Computed values

| Crystal | Symmetry | Case | Functional | Remark | Result |
|---|---|---|---|---|---|
| anatase TiO₂ co-doped with 1 In and 1 P on Ti sites per 16 formula units | - | lowest arrangement found, stress-free, space group Pm, the ideal anatase cell's axes a ≤ b | LDA | not checked against measurements; the cell is polar, so this may be a frozen ferroelectric's response; includes local shifts around the defects | ionic polarization calculated from formal charges 8.5 μC/cm² |
| saddle point for B diffusing into stepped Rh(211) | - | 1.4 B atoms/nm², between its most stable site on the surface and that up to 2.15 Å deep | rev-vdW-DF2 | - | Δr_max (host atoms) 1.14 angstrom; host strain energy E_strain 1.78 eV |
| m-HfO₂ | - | niobium-fluorine pair (Nb_Hf–Fᵢ), in its lowest form at each charge | r²SCAN | not checked against measurements | E(0/-1) - E_VBM 3.30 eV; pressure derivative of the (0/-1) level position above the valence-band maximum 16 meV/GPa; d[EC − ε(0/-1)]/dP -11 meV/GPa |
| reaction Al(CH3CH(CH2)CH3)3* → Al(CH3CH(CH2)CH3)2* + CH3CH(CH2)CH3* on Al-terminated RuAl(100) precovered with 1.9 (EtCp) per nm² | - | 1.61 nm² cell | rev-vdW-DF2 | this method missed its lab check on clean surfaces' barriers; the layer rearranges into a lower form than its reference; counts from the reactant's rearranged layer; the top may be too high, as its layer is in a higher form than the reactant's; the search may have missed a lower arrangement of the layer | ETS − EIS, with the adsorbed reactant as initial state 0.73 eV |
| a-In–Ga–Zn–O with cation ratio In:Ga:Zn = 1:3:2 | - | O atom (bonded to 2 Ga and 1 Zn at 1.82 to 1.99 Å), defect-free, quenched sample 6 | HSE06 on r2SCAN geometries | such values missed their lab check; a learned potential made the glass | ¹⁷O C_Q -4.65 MHz |
| near-interface O vacancy with 2 N substituted for 2 O beside it, for amorphous HfO₂ on amorphous InGaZn₄O₇ | - | 0.6 Å into the amorphous InGaZn4O7 from interface 1 | TASK | one site in one model; a metastable level in HSE06; the glass itself may hold the carrier; a nearby site is lower; a lower state of another sort isn't counted; includes a wider rearrangement of the stack; an unsure charge correction; the same calculation in HSE06 missed its lab check | thermodynamic transition level ε(+5/+4) relative to the valence band maximum of amorphous InGaZn₄O₇ 0.98 eV |
| ligand exchange Ta(N(CH₃)₂)5 + SiH₂Cl₂ → Ta(N(CH₃)₂)4Cl + SiH₂ClN(CH₃)₂ in the gas phase | - | - | ωB97X-D3(BJ) | - | r_Ta–Cl (new bond in product 1) 2.46 angstrom; Mayer bond order between the newly bonded Ta and Cl atoms in the first product 0.92; net atomic charge of Ta in the first product by Hirshfeld partitioning 0.70 e; length of the newly formed Si–N bond in the second product 1.70 angstrom; MBO of the newly formed Si–N bond in product 2 1.21; Hirshfeld atomic charge of Si in the second reaction product 0.36 e |
| thermal ALD of Ir on Ir(111) from Ir(CH2CHCH2)(CO)3, then O2 | - | doses: 10 Pa for 2 s then 100 Pa for 10 s, with 5 s purges | a mean-field microkinetic model on r2SCAN+rVV10//rev-vdW-DF2 (worse than guessing on published processes) | this model missed its lab check; the model has no sink for the precursor's carbon, so any that stays limits growth; self-limited growth, with solid C favoured; not yet steady | net Ir loading per cycle at T = 100 °C 1.4 atoms/nm² |
| SiHI₂ adsorbed on the Si-terminated (10-12) face of TaSi₂ after preadsorption of 7.9 CH₃O species per nm² | - | 1.53 nm² cell | rev-vdW-DF2 | this method missed its lab check on clean surfaces; the surface itself rearranges; the layer rearranges into a lower form than its reference; an adsorbed state may be short-lived; the search may have missed a lower arrangement of the layer; may include a further rebuilding of the surface | change in adsorption energy relative to the clean surface (positive = weaker binding) 1.15 eV |
| wurtzite GaN | P63mc | Ge on Ga's site next to Mn on Ga's site, charge 0, spin 5/2, about C1 symmetry, nucleus: Ga with 4 N at 1.90 to 1.96 Å, 3.18 Å from the atom with the most spin | HSE06 | the isotropic part lacks core polarization | isotropic hf interaction constant a of ⁶⁹Ga 8.94 MHz; b(⁶⁹Ga) (axial hf term, A∥ = a + 2b) 0.59 MHz |
| Mo | Im-3m | Al-S complex formed by replacing two Mo atoms with one Al and one S, 108-site supercell, 3.07 Å apart, on lattice sites 3.15 Å apart, sharing 4 host neighbours | r²SCAN | - | minimum S-Mo distance 2.49 angstrom; off-centre shift of sulfur relative to its lattice site 0.24 angstrom |
| zinc-blende ZnSe | F-43m | Nb on Zn's site, with the pure elements as reservoirs | HSE06 | a hybrid suits this metal reservoir poorly; not checked against measurements | midgap formation energy 1.49 eV; favoured charge state with the Fermi energy at the middle of the band gap 1 e; formation energy (charge +3, Fermi level at VBM) -0.15 eV; formation energy (charge +2, Fermi level at VBM) -0.12 eV; formation energy (charge +1, Fermi level at VBM) 0.28 eV; formation energy (charge 0, Fermi level at VBM) 2.48 eV |
| hafnon (HfSiO₄) | - | hafnium-site lead (PbHf) | r2SCAN with HSE06 band edges | spin-orbit coupling matters here, and is left out; may be too deep; a charge may not be stable; the host's gap may be too narrow | E(0/-1) - E_VBM 3.54 eV; E_CBM - E(0/-1) 3.71 eV; E(-1/-2) - E_VBM 3.69 eV; E_CBM - E(-1/-2) 3.55 eV |
| NiCl₂* → NiCl* + Cl* on the Ni-terminated (100) surface of δ-Ni₂Si (b < a < c setting) with 7.6 CH₃/nm² preadsorbed | - | 1.05 nm² cell | RPBE//rev-vdW-DF2 | the saddle has no imaginary mode on a rigid slab; the layer rearranges into a higher form than its reference, and a lower one may exist; the search may have missed a lower arrangement of the layer; the reactant is unbound in this method, so this means little | ETS − EIS, with the adsorbed reactant as initial state 0.19 eV |
| gas-phase oxidative addition Mo(EtCp)2 + Si2H6 → Mo(EtCp)2(SiH3)2 | - | - | ωB97X-D3(BJ) | - | standard entropy of activation at 298 K (p° = 1 bar) on the triplet surface with respect to infinitely separated reactants -181.8 J/(mol K); ΔZPE‡ relative to separated reactants (triplet path) 7.3 kJ mol⁻¹ |
| Si dangling bond (backed by two Si and one Ge) with added Cl near the interface of SiO2 on Si0.5Ge0.5(001) strained to Si | - | 0.8 Å into the Si0.5Ge0.5 from interface 2 | HISS | one site in one model; the site was built around H, so may be tight; a lower structure may be missing; not checked against measurements | detachment energy of chlorine as a free atom, with the charge state staying at 0 3.36 eV; binding energy (BE) relative to gas-phase atomic Cl (EF − E_VBM = 0 in Si₀.₅Ge₀.₅, positive means bound) 3.36 eV; Cl binding energy Eb (free-atom reference, positive if bound, EF at Si₀.₅Ge₀.₅ midgap) 3.36 eV; binding energy relative to an isolated Cl atom with the Fermi level at the conduction band minimum of Si₀.₅Ge₀.₅ (positive = bound) 3.09 eV |
| N₂H₄ adsorbate on a bare hexagonal La₂O₃(0001) slab | - | coverage 0.83 per nm², intact | r2SCAN+rVV10 in VASP | - | electronic adsorption energy ΔE_ads, exothermic negative -0.86 eV |
| a-GaZnO (Ga:Zn = 5:1) | - | Ga atom (bonded to 4 O; to 5 O without the defect; 3.86 Å from the defect) at interstitial H (charge -1; as a hydroxyl; nearest metals Ga at 2.4 Å, Ga at 2.5 Å, Ga at 2.8 Å, Ga at 3.0 Å and Ga at 3.2 Å) | r²SCAN | such values missed their lab check; a learned potential made the glass; metals trap two of the electrons; includes a lasting rearrangement of the glass | ⁷¹Ga QCC (C_Q) 37.7 MHz; asymmetry parameter of the nuclear quadrupole interaction 0.14 |
| one Hf adatom at the A step of Ni(111), the step with a square microfacet | - | - | RPBE | the same calculation in r2SCAN+rVV10 missed its lab check on barriers | activation energy for adatom hopping on the upper terrace 0.087 eV; hop barrier for an adatom attached at the step's foot, moving along the step 0.251 eV; energy barrier for an adatom at the upper step edge to hop down to the lower terrace 0.966 eV; Ehrlich–Schwöbel barrier via hopping (saddle-point energy at the step minus that on the terrace) 1.118 eV; push-out barrier for step descent, from the upper edge 0.141 eV; Ehrlich-Schwoebel (ES) barrier, exchange mechanism, as descent saddle minus terrace saddle 0.293 eV |
| amorphous In-Ga-Zn oxide (In:Ga:Zn = 3:1:1) | - | O atom (bonded to 2 In and 1 Zn; 2.79 Å from the defect) at an O vacancy holding one H (charge -1; as H on metal; the missing O was bonded to 3 In and 1 Ga; nearest metals Ga at 1.6 Å, In at 1.8 Å, In at 2.3 Å, In at 2.7 Å and In at 3.4 Å) | r²SCAN | not checked against measurements; a learned potential made the glass; metals trap two of the electrons, and in HSE06 such forms are almost never as stable as charge +1; without the cell's charged background, about 0.2 eV higher per unit of positive charge; with the core hole its sign may differ | initial-state O 1s core-level binding energy shift relative to the O average in the defect-free film -0.04 eV; initial-state oxygen 1s core-electron binding energy minus that of the same atom without the defect 0.14 eV |
| Hf1 O4 Zr1 | Pc | gallium-tungsten pair (GaHf–WHf), polar orthorhombic phase, Hf and Zr in alternate (001) planes, charge 0, spin 1/2, about C1 symmetry, nucleus: Zr with 7 O at 2.02 to 2.32 Å, 3.46 Å from the atom with the most spin | HSE06 | hardly checked against measurements for such a metal; the isotropic part lacks core polarization | ⁹¹Zr anisotropic hyperfine coupling constant b (A∥ = a + 2b) 0.45 MHz |
| monoclinic CoGe | C2/m | - | r²SCAN | not checked against measurements | electron-phonon coupling strength λ 0.275; xx transport coupling constant λtr, with x parallel to a 0.280; λtr,yy (along b) 0.245; zz component of the transport electron-phonon coupling constant λtr 0.335; ωln (log-averaged phonon frequency) 18.0 meV |
| TiN(111) with 1 ML O in the next-layer N positions and H on one third of the O | - | band of the skeletal bend at Ti bonded to three N and three O (mixed with the motion of the slab's own bonds; 4 modes per cell), 0.9 nm² cell | PBEsol | not checked against measurements; an idealized termination; less sure, as it couples to atoms that were held | IR intensity per cell from the dynamic dipole normal to the surface 0.0 km/mol |
| BSG (Si₃₀B₈O₇₂, B:Si = 4:15) | - | reaction Si-O + H2 → Si-H + H-O of one molecule with one Si-O bond, lowest found in a search over such bonds | r2SCAN on r2SCAN+rVV10 geometries | the same calculation in r2SCAN+rVV10 missed its lab check on reaction energies; the glass is a bond-switching model | ΔE_rxn (vs. free molecule + empty glass, negative = favourable) 0.59 eV |
| wet-etch step in which aqueous HF₂⁻ breaks the Zr-O bond of the ZrO₂ cluster model Zr(OH)₃-OZr(OH)₃ | - | 3 further explicit waters, etchant at 1 mol/L, a path on which the metal first binds the new group | ωB97M-V/SMD//B3LYP-D4 | this method missed its lab check; includes the metal's uptake of water; the metal may hold too few waters; forms with a further bridge, which can be much lower, were left out | electronic energy change from the isolated reactants to the product complex -212.3 kJ mol⁻¹ |
| a-GaZnO (Ga:Zn = 1:2) | - | O atom (bonded to 1 Ga and 2 Zn; 3.98 Å from the defect) at an O vacancy with one H 2.1 Å away (charge +1; as H on metal; the missing O was bonded to 3 Ga; the metals nearest to the vacant site are Ga at 1.9 Å, Ga at 2.2 Å, Ga at 2.4 Å, Zn at 2.6 Å and Zn at 2.7 Å) | HSE06 on r2SCAN geometries | such values missed their lab check; a learned potential made the glass | ¹⁷O C_Q 5.28 MHz |
| Ni on Mo's site beside a vacancy of S in free-standing monolayer 2H-MoS2 | - | - | HSE06 | a hybrid suits the metal reservoir poorly; a lower bound, as the guest's own compounds aren't counted; not checked against measurements | defect formation energy in the neutral charge state, Mo-rich limit, bulk fcc Ni as the Ni reservoir 4.26 eV; defect formation energy in the neutral charge state, S-rich limit, bulk fcc Ni as the Ni reservoir 2.80 eV |
| rhombohedral LaAlO₃ | R-3c | oxygen-site nitrogen (NO), net spin 0 μB at charge +3 and 1 μB at charge +2, in a metastable form at charge +2 | DD-r2SCAN | it has rearranged away from the named sites; one charge is never the lowest (negative U) | ΔQ in the one-dimensional configuration coordinate diagram (+3/+2) 3.25 amu^½ Å; largest single-atom relaxation between charge states +3 and +2 0.31 angstrom |
| aqueous Si-O scission with H₃PO₄ as the etching species (Si(OSiH₃)₃-OSiH₃ cluster for SiO₂) | - | 3 further explicit waters, etchant at 1 mol/L, associative path | PBE0-D3(BJ)/SMD//B3LYP-D4 | this method missed its lab check | G(TS1) − G(separated reactants) for Si–O formation at 25 °C 64.8 kJ mol⁻¹; relative Gibbs energy of intermediate 1 (adduct, 25 °C, separated reactants = 0) 55.6 kJ mol⁻¹ |
| Al1 Os1 | Pm-3m | aluminum-site potassium (KAl) | optB86b-vdW on r2SCAN geometries | not checked against measurements | solution energy of K relative to bulk K and bulk Al 8.00 eV |
| low-cristobalite SiO₂(101) carrying 4.9 single (Q³) SiOH groups per 100 Å² | - | reaction O-Zr(C5H5)(NMe2)2* + H2O2 → O-Zr(C5H5)(NMe2)(OOH)* + HNMe2 (co-reactant's ligand exchange; following O-H* + ZrCp(NMe2)3 → O-Zr(C5H5)(NMe2)2* + HNMe2; the grafted Zr is bonded to one O of the surface), 1.63 nm² cell | r2SCAN+rVV10 | - | zero-point energy correction to the activation barrier from the adsorbed state -0.05 eV; ΔZPE‡ relative to the separated reactants 0.02 eV; zero-point correction to the adsorption energy of the unreacted molecule 0.07 eV; zero-point energy correction to the reaction energy (separated reactants to separated products) 0.05 eV |
| Nd-doped antipolar orthorhombic Pbca ZrO₂ with 6.25% Nd on the cation sites and 1.56% charge-compensating O vacancies on the O sites | - | clamped to the polar phase's (111) plane at -2% biaxial strain, in its own lowest orientation, one quasi-random Zr30Nd2O63 cell | LDA | not checked against measurements | energy difference from the polar Pca2_1 film, E − E_film(Pca2_1) -3.9 meV per formula unit |